Simulation summary

r²SCAN gives Mo2Ga2C [P-3m1, No. 164] a volume of 14.2 Å³ per atom.
r2SCAN+D4 gives TaMoSe2S2 [P-6m2, No. 187] a volume of 20.5 Å³ per atom.